Compound & Space group & Case & Method & Remark & Result \\
\hline
ZrMoN₂ & R3̄m, #166 & under biaxial strain of +1.5% in the (0001) plane, other dimensions fixed & PBEsol & - & DOS near EF (about ±0.2 eV) 0.568 states/eV per atom; strain energy 9.747 meV atom⁻¹; average in-plane stress (tensile positive) 9.528 GPa \\
α-MoSi₂ & - & - & rSCAN & - & DOS near EF (about ±0.2 eV) 0.072 states/eV per atom \\
Au₂SrSnO₄ & P3̄m1, #164 & under biaxial strain of +3.6% in the (101̄0) plane, other dimensions fixed & LDA & doubtful: the average over energy may be far from the value at the Fermi level itself, and can even change the other way & DOS near EF (about ±0.2 eV) 0.739 states/eV per atom \\
VWN₂ & P3̄m1, #164 & - & PBE & - & DOS near EF (about ±0.2 eV) 0.505 states/eV per atom; mean magnitude of the group velocity on the Fermi surface 4.867 10⁵ m/s \\